First-principles data

In2AlPSb2 (space group No. 156), neutral In vacancy (V_In) (next to 1 P and 3 Sb), 24-atom host supercell, chemical potentials taken from the elemental phases; PBE (remark: doubtful: it includes the strain energy of another functional's geometry); energy of formation: 0.98 eV